crystal; system; theory; remark; result
Si substituting for Co at the coincidence interface of B20 CoSi(001) with bcc Ta(110); 1 antisite per 1.15 nm², 6:15 surface-cell coincidence, twist 1°, Ta strain 2.7% and -3.2%; DFT-PBEsol; "the same calculation in r2SCAN missed its lab check; an idealized interface, with no sites tried inside the Ta; the interface was relaxed in a higher electronic state; the conductor would break within itself first"; Rice-Wang change in the work of separation per antisite atom, antisite on the Ta fracture surface (negative if embrittling) 0.09 eV
one Sb atom on free-standing graphene with a six-atom hole (one ring) whose 6 rim atoms are replaced by N; where it lands, in a periodic sheet of 66 atoms; r2SCAN+rVV10; -; E_vac − E_F on the atom's side 4.08 eV
non-crystalline Al2O3 carrying 7.2 OH per nm² of surface; "surface O atom (bonded to 3 Al; 2.8 Å below the surface's top heavy atom; O-Al 1.74 to 1.84 Å; one of 3 alike)"; r2SCAN on r2SCAN+rVV10 geometries; "one small patch, and a learned potential made the glass; the surface is metastable, as it has a lower form"; "Bader charge on O in the ground state -1.65 e; O Bader charge (core-hole state, incl. hole charge) -0.92 e; CLS_max − CLS_min for O 1s over like atoms (initial state) 0.30 eV"
zinc-blende BP; Ge replacing P (GeP), charge state -1, free-carrier scattering neglected, defect concentration 1 × 10²⁰ cm⁻³, T = 300 K, RTA; PBEsol (partly with r2SCAN force constants) + T-matrix and Boltzmann transport; the same calculation in r2SCAN missed its lab check on dopants that give free carriers; "50% accumulation frequency of the lattice thermal conductivity 3.3 THz; phonon mean free path at 50% cumulative thermal conductivity 770 nm"